Computed values

amorphous ternary oxide containing gallium and zinc in a mole ratio of 5 to 1, Ga atom (bonded to 4 O; 2.74 Å from the defect) at an O vacancy (charge +2; the missing O was bonded to 3 Ga; nearest metals Ga at 2.1 Å, Ga at 2.6 Å, Ga at 2.7 Å, Ga at 2.9 Å and Ga at 3.8 Å) / HSE06 on r2SCAN geometries (remark: such values missed their lab check; a learned potential made the glass; includes a lasting rearrangement of the glass) / quadrupole interaction constant C_Q of the ⁷¹Ga nucleus 9.1 MHz
amorphous ternary oxide containing indium and gallium in a mole ratio of 1 to 2, Ga atom (bonded to 4 O at 1.79 to 1.92 Å), defect-free quenched configuration #5 / r2SCAN meta-GGA (remark: such values missed their lab check; a learned potential made the glass) / quadrupole interaction constant C_Q of the ⁷¹Ga nucleus 21.0 MHz / EFG asymmetry parameter η 0.52
amorphous Ga-Zn oxide (Ga:Zn = 2:1), Ga atom (bonded to 4 O; 2.49 Å from the defect) at interstitial H (charge -1; as a hydroxyl; nearest metals Zn at 2.3 Å, Ga at 2.4 Å, Ga at 2.5 Å, Zn at 2.6 Å and Ga at 3.3 Å) / r2SCAN meta-GGA (remark: such values missed their lab check; a learned potential made the glass; it may ionize in a larger cell; metals trap two of the electrons) / quadrupole interaction constant C_Q of the ⁷¹Ga nucleus 11.9 MHz / EFG asymmetry parameter η 0.85
a-In–Ga–Zn–O with cation ratio In:Ga:Zn = 2:3:1, Ga atom (neighbours O at 1.81, 1.84, 1.87 and 1.89 Å; nearest metal Ga at 2.92 Å; 2.33 Å from the defect) at an O vacancy (charge +2; the missing O was bonded to 1 In, 2 Ga and 1 Zn; nearest metals Zn at 2.2 Å, Ga at 2.3 Å, Ga at 2.3 Å, In at 2.5 Å and Ga at 3.3 Å) / r2SCAN meta-GGA (remark: such values missed their lab check; a learned potential made the glass; includes a lasting rearrangement of the glass) / quadrupole interaction constant C_Q of the ⁷¹Ga nucleus -15.7 MHz / EFG asymmetry parameter η 0.60
amorphous ternary oxide containing gallium and zinc in a mole ratio of 1 to 1, Ga atom (bonded to 4 O at 1.79 to 1.88 Å), defect-free quenched configuration #5 / r2SCAN meta-GGA (remark: such values missed their lab check; a learned potential made the glass) / quadrupole interaction constant C_Q of the ⁷¹Ga nucleus -19.2 MHz / EFG asymmetry parameter η 0.20
amorphous ternary oxide containing indium and gallium in a mole ratio of 1 to 5, Ga atom (bonded to 4 O; 3.12 Å from the defect) at an O vacancy (charge +2; the missing O was bonded to 4 Ga; nearest metals Ga at 2.2 Å, Ga at 2.3 Å, Ga at 3.1 Å, Ga at 3.1 Å and Ga at 3.1 Å) / LAK on r2SCAN geometries (remark: such values missed their lab check; a learned potential made the glass; includes a lasting rearrangement of the glass) / quadrupole interaction constant C_Q of the ⁷¹Ga nucleus 21.8 MHz
a-In–Ga–Zn–O with cation ratio In:Ga:Zn = 3:2:1, Ga atom (bonded to 4 O; 3.68 Å from the defect) at an O vacancy (charge 0; the missing O was bonded to 1 In, 1 Ga and 2 Zn; nearest metals In at 1.7 Å, Zn at 1.9 Å, Zn at 2.2 Å, Ga at 2.6 Å and In at 3.6 Å) / HSE06 on r2SCAN geometries (remark: such values missed their lab check; a learned potential made the glass; includes a lasting rearrangement of the glass) / quadrupole interaction constant C_Q of the ⁷¹Ga nucleus 5.4 MHz
a-In–Ga–Zn–O with cation ratio In:Ga:Zn = 1:4:1, Ga atom (with a share of the trapped electrons; neighbours O at 1.88, 1.92 and 1.94 Å; nearest metal Ga at 2.56 Å; 1.84 Å from the defect) at an O vacancy holding one H (charge -1; as H on metal; the missing O was bonded to 3 Ga and 1 Zn; nearest metals Ga at 1.5 Å, Ga at 1.8 Å, Zn at 2.2 Å, Ga at 2.4 Å and Zn at 3.4 Å) / LAK on r2SCAN geometries (remark: such values missed their lab check; a learned potential made the glass; it may ionize in a larger cell; metals trap two of the electrons, and in HSE06 such forms are almost never as stable as charge +1) / quadrupole interaction constant C_Q of the ⁷¹Ga nucleus 27.0 MHz / EFG asymmetry parameter η 0.61
a-Ga2O3, Ga atom (with a share of the trapped electrons; neighbours O at 1.87, 1.88 and 1.91 Å; nearest metal Ga at 2.50 Å; 1.5 Å from the defect) at an O vacancy (charge 0; the missing O was bonded to 3 Ga; nearest metals Ga at 1.5 Å, Ga at 1.6 Å, Ga at 2.1 Å, Ga at 3.2 Å and Ga at 3.4 Å) / r2SCAN meta-GGA (remark: such values missed their lab check; a learned potential made the glass) / quadrupole interaction constant C_Q of the ⁷¹Ga nucleus -19.1 MHz / EFG asymmetry parameter η 0.54